Computed values

Si vacancy near the interface of a pseudomorphically strained Si layer on Si0.75Ge0.25(001), 7.6 Å into the Si0.75Ge0.25 from interface 1, at a site bonded to 1 Ge + 3 Si | HSE06 (remark: one site in one model; a broken-symmetry spin state; this method missed its lab check) | ε_vert(+1→0) − E_VBM(Si0.75Ge0.25): 0.15 eV | lattice relaxation energy following the vertical +1 → 0 transition: 0.13 eV | ε_vert(0→+1) − E_VBM(Si0.75Ge0.25): -0.06 eV | lattice relaxation energy following the vertical 0 → +1 transition: 0.08 eV | mass-weighted structural difference between the equilibrium geometries in charge states +1 and 0: 2.0 amu^½ Å